Calculations on Janus SnSSe (ε_[11-20] = +3.6%, uniaxial) with PET-MAD-S 1.6+D3(BJ) (machine-learned potential) yield a total energy per atom referenced to zero strain of 8.745 meV atom⁻¹ and a uniaxial normal stress (compression negative) of 3.059 GPa.
Calculations on ordered Sn0.25Ge0.75 [P6_3mc] (ε_[0001] = -3%, uniaxial) with GFN1-xTB (tight binding) yield a total energy per atom referenced to zero strain of 7.083 meV atom⁻¹ and a uniaxial normal stress (compression negative) of -2.826 GPa.
Calculations on Ga3PSb2 [Imm2] (-1.2% biaxial strain in the (010) plane) with DFT-PBEsol yield a total energy per atom referenced to zero strain of 3.207 meV atom⁻¹ and a half-trace of the in-plane stress tensor (compression negative) of -1.599 GPa.
Calculations on Hf3NbO8 [P-4m2] (under biaxial strain of +0.8% in the (110) plane) with DFT-PBE yield a total energy per atom referenced to zero strain of 1.405 meV atom⁻¹ and a half-trace of the in-plane stress tensor (compression negative) of 2.811 GPa.
With DFT-PBEsol, we obtain for ordered Si0.5Ge0.5 [Cm] (uniaxially strained by +3% along [100], zero transverse strain) (remark: doubtful) a total energy per atom referenced to zero strain of 10.68 meV atom⁻¹.
Calculations on Cd2Zr2P3Cl3 [C2/m] (+1% uniaxial strain along [001]) with PET-OMAD-S+D3(BJ) (machine-learned potential) yield a total energy per atom referenced to zero strain of 0.681 meV atom⁻¹ and a uniaxial normal stress (compression negative) of 0.952 GPa.
With PET-OMAD-S (machine-learned potential), we obtain for a sheet of MoSe2 (+2% uniaxial strain in its plane, at right angles to a shortest lattice vector) a total energy per atom referenced to zero strain of 3.935 meV atom⁻¹ and a σ_2D (uniaxial, tensile positive) of 2.003 N/m.
Calculations on InAlO3 [R3c] (-1% uniaxial strain along [1-100]) with DFT-PBEsol yield a total energy per atom referenced to zero strain of 0.981 meV atom⁻¹ and a uniaxial normal stress (compression negative) of -2.986 GPa.
Calculations on WMo2S6 [Cm] (uniaxially strained by +1.5% along [010], zero transverse strain) with MACE-MPA-0+D3(BJ) (machine-learned potential) yield a total energy per atom referenced to zero strain of 3.515 meV atom⁻¹ and a uniaxial normal stress (compression negative) of 4.169 GPa.
Calculations on a 2D slab of ordered SnSe0.5Te0.5 (biaxial in-plane strain ε = +2%) with DFT-r2SCAN yield a total energy per atom referenced to zero strain of 8.137 meV atom⁻¹ and an average in-plane stress σ_2D (+ tensile, − compressive) of 1.284 N/m.
Calculations on Y3Ge6N11 [P4bm] (under biaxial strain of +0.5% in the (001) plane) with DFT-PBEsol yield a total energy per atom referenced to zero strain of 0.317 meV atom⁻¹ and a half-trace of the in-plane stress tensor (compression negative) of 0.979 GPa.
Calculations on Ge9Si [I-4m2] (+2.25% shear strain between [100] and [001]) with PBE+D3(BJ) yield a total energy per atom referenced to zero strain of 2.184 meV atom⁻¹ and a shear stress of 1.320 GPa.
With MACE-MPA-0 (machine-learned potential), we obtain for ordered Mg0.5Zn0.5O [R-3m] (ε_[11-20] = +0.5%, uniaxial) a total energy per atom referenced to zero strain of 0.170 meV atom⁻¹ and a uniaxial normal stress (compression negative) of 1.102 GPa.
With PBE+D3(BJ), we obtain for Sb4OSe4Te [Cm] (under biaxial strain of -1.5% in the (100) plane) a total energy per atom referenced to zero strain of 3.146 meV atom⁻¹ and a half-trace of the in-plane stress tensor (compression negative) of -1.290 GPa.
With PET-OMat-S (machine-learned potential), we obtain for Na3Cr3GeO8 [P2/m] (uniaxially strained by +2% along [010], zero transverse strain) a total energy per atom referenced to zero strain of 3.745 meV atom⁻¹ and a uniaxial normal stress (compression negative) of 5.213 GPa.
Calculations on rock salt silver chloride (under biaxial strain of +1.5% in the (110) plane) with DFT-PBE yield a total energy per atom referenced to zero strain of 0.701 meV atom⁻¹ and a half-trace of the in-plane stress tensor (compression negative) of 0.498 GPa.
With r2SCAN+rVV10, we obtain for SnPtS4 [P2/m] (under biaxial strain of -1% in the (100) plane) (remark: doubtful: it includes the strain energy of another functional's geometry) a total energy per atom referenced to zero strain of 0.241 meV atom⁻¹.
Calculations on Zn4SnSiO8 [I-4] (-1.5% biaxial strain in (110), no Poisson relaxation) with DFT-PBEsol yield a total energy per atom referenced to zero strain of 4.449 meV atom⁻¹ and a half-trace of the in-plane stress tensor (compression negative) of -3.832 GPa.
With DFT-PBEsol, we obtain for sodium thioantimonate [I-43m] (+4.5% shear deformation between [001] and [110]) a total energy per atom referenced to zero strain of 0.432 meV atom⁻¹ and a shear stress of 0.165 GPa.
Calculations on zinc blende cadmium telluride (uniaxially strained by +1.6% along [001], zero transverse strain) with DFT-r2SCAN yield a total energy per atom referenced to zero strain of 1.443 meV atom⁻¹ and a uniaxial normal stress (compression negative) of 0.812 GPa.
With PW91, we obtain for lithium iodate [P6_3] (under biaxial strain of +1% in the (0001) plane) a total energy per atom referenced to zero strain of 0.755 meV atom⁻¹ and a half-trace of the in-plane stress tensor (compression negative) of 1.219 GPa.
With CHGNet 0.3.0+D3(BJ) (machine-learned potential), we obtain for Ga4TeSe2S [R3m] (+2.4% biaxial strain in the (0001) plane) a total energy per atom referenced to zero strain of 3.710 meV atom⁻¹ and a half-trace of the in-plane stress tensor (compression negative) of 1.206 GPa.
Calculations on ordered NiSi0.25Ge0.75 [Pm] (under biaxial strain of +1% in the (010) plane) with MACE-MPA-0 (machine-learned potential) yield a total energy per atom referenced to zero strain of 0.924 meV atom⁻¹ and a half-trace of the in-plane stress tensor (compression negative) of 1.122 GPa.
Calculations on Sr2TiSnO6 [I4/m] (ε_[001] = -0.75%, uniaxial) with PET-MAD-S 1.6 (machine-learned potential) yield a total energy per atom referenced to zero strain of 0.603 meV atom⁻¹ and a uniaxial normal stress (compression negative) of -2.029 GPa.